Calculations on InAlSn2 (space group P4/mmm) with optB88-vdW yield a ΔH_f of 0.1 eV atom⁻¹. Calculations on CuIn2AsTe2 (space group I-4m2, #119) with r²SCAN+D3(BJ)-ATM yield a ΔH_f of -0.4 eV atom⁻¹. Calculations on MnRhPtIn (space group F-43m, #216) with HSE06 hybrid DFT yield a ΔH_f of -0.7 eV atom⁻¹. Calculations on CsAgSi2 (space group P42/mmc, #131) with AM05 (remark: doubtful: it relaxed to a cell whose proportions differ from the given one's by over 8%) yield a ΔH_f of 0.5 eV atom⁻¹. With SCAN+rVV10, we obtain for SrY3Zn2 (space group P4/mmm, #123) (remark: doubtful: it includes the strain energy of another functional's geometry) a ΔH_f of -0.2 eV atom⁻¹. With r²SCAN+rVV10, we obtain for Ga7P2As4Sb (space group R3m, #160) a ΔH_f of -0.4 eV atom⁻¹. With WC, we obtain for PbCdSn2Se4 (space group P2/m, #10) a ΔH_f of -0.5 eV atom⁻¹. With HSE06 hybrid DFT, we obtain for Lu2AgSn (space group Fm-3m, #225) (remark: doubtful: it includes the strain energy of another functional's geometry) a ΔH_f of -0.5 eV atom⁻¹. Calculations on CdHgZn4S4Se2 (space group Cm, #8) with HSE06 hybrid DFT yield a ΔH_f of -0.8 eV atom⁻¹. With PET-OMat-S (machine-learned potential), we obtain for Mg3Y3AgSi2 (space group P-62m, #189) a ΔH_f of -0.6 eV atom⁻¹. Calculations on Sc3CoAl3Ga2 (space group P-62m, #189) with GGA-PBEsol yield a ΔH_f of -0.7 eV atom⁻¹. With PET-OMAD-S (machine-learned potential), we obtain for MgYCu2 (space group Fm-3m, #225) a ΔH_f of -0.2 eV atom⁻¹.